We ran PET-OMat-S (machine-learned potential) on RuIrCo [P3m1] and found that its cell volume per atom is 13.2 Å³/atom.
When ZrNb2Ti3Ge2Si [Amm2, orthorhombic] is calculated with HSE06, the computed band gap Eg is 0.00 eV.
When Ta3Zr2Fe2 [C2/m] (-1.2% biaxial strain in the (001) plane) is calculated with r2SCAN, the a-axis lattice constant is 10.43 angstrom, the b-axis length is 3.094 angstrom, the cell parameter along the c axis is 7.929 angstrom, the theoretical density is 11.52 g/cm3, the average nearest-neighbor distance is 2.485 angstrom and the minimum distance from Zr to its nearest neighbors is 2.599 angstrom.
We ran PBEsol on Lu5FeAg4 [P4/mmm] and found that its theoretical density is 11.02 g/cm3, its average nearest-neighbor distance is 2.968 angstrom, its a-axis lattice constant is 3.395 angstrom, its cell parameter along the c axis is 17.81 angstrom and its mean first-shell distance ⟨R⟩ for the Lu site is 3.173 angstrom.